| formula | symmetry | system | functional | remark | result |
|---|---|---|---|---|---|
| Ti6N5 | C2/m | (110) surface, 8.5 Å film | HISS | doubtful: it includes the strain energy of another functional's geometry | surface energy σ 2.69 J m-2 |
| Mo2 S5 Se3 V2 | P1 | scandium-on-molybdenum substitution (Sc_Mo) (next to 3 S and 3 Se), 1 of 4 replaced | rVV10 | - | DOS within ~0.4 eV of EF 0.629 states/eV per atom; spin polarization P close to the Fermi level 2.71 %; net magnetic moment of the simulation cell (spin only) 0.533 μ_B; largest atomic spin magnetic moment 0.150 μ_B |
| Sc3 Si2 | P4/mbm | arsenic-on-silicon substitution (As_Si), 1 of 12 replaced | DFT (r2SCAN) | - | a-axis length 7.018 Å; c 3.936 Å; mean distance between the dopant and the closest atom 2.619 Å; atomic volume change ΔΩ/Ω0 -0.023 % |
| TiVInC | P-3m1 | neutral Ti vacancy, 32-atom cell, from the pure elements | DFT (r2SCAN) | - | formation energy 4.87 eV |
| WC-type ZrSe(11-20) surface | - | 21.2 Å thick layer | MS-PBEl | doubtful: it includes the strain energy of another functional's geometry | surface energy σ 1.43 J m-2 |
| F2 O1 Sb2 Sr2 Zr2 | I4/mmm | neutral native fluorine interstitial (F_i), relative to the pure elements, supercell of 36 atoms | r2SCAN+SOC | doubtful: it includes the strain energy of another functional's geometry | formation energy -3.32 eV |
| Au2 Ca3 Sr4 | C2/m | - | PET-MAD-S 1.6 (machine-learned potential) | - | bulk modulus K 20 GPa |
| Al1 Mo5 Nb6 | C2/m | neutral vacancy on the molybdenum sublattice (V_Mo) (site 3 of 3), relative to the pure elements, supercell of 24 atoms | OFR2 | doubtful: it includes the strain energy of another functional's geometry | formation energy 2.80 eV |
| Al1 Ga2 Y6(10-10) surface | P-62m | 6.7 Å thick layer | DFT (PBEsol) | - | DOS within ~0.2 eV of EF 1.447 states/eV per atom |
| K5RbBr6 | Cm | - | DFT-LDA | - | volume per atom 33.4 Å3/atom |
| Mg1 Ni1 Si1 | Pnma | - | hybrid DFT (HSE06) | - | calculated band-gap energy 0.00 eV |
| Mo1 N2(11-20) surface | P-6m2 | 11.5 Å thick layer | hybrid DFT (HSE06) | - | workfunction 3.52 eV |
| Pb1 Se1 Te1 Zn1 | - | thallium-on-lead substitution (Tl_Pb) in a sheet, 1 of 9 replaced | HISS | doubtful | EA 5.76 eV |
| Cu3 In1 | P63/mmc | - | PET-OMat-S (machine-learned potential) | - | formation enthalpy 0.00 eV/atom |
| Nb1 Re1 S2 Te2(110) surface | Imm2 | 5.1 Å thick layer | PET-MAD-S 1.6 (machine-learned potential) | - | surface energy σ 0.52 J m-2 |
| Co2 Fe1 Ni4 Pd1 | P-4m2 | gold-on-nickel substitution (Au_Ni) (next to 4 Co, 4 Ni and 4 Pd), 1 of 16 replaced | r2SCAN+rVV10 | - | DOS within ~0.4 eV of EF 0.757 states/eV per atom; spin polarization P close to the Fermi level -63.35 %; net magnetic moment of the simulation cell (spin only) 38.79 μ_B; largest atomic spin magnetic moment 3.070 μ_B |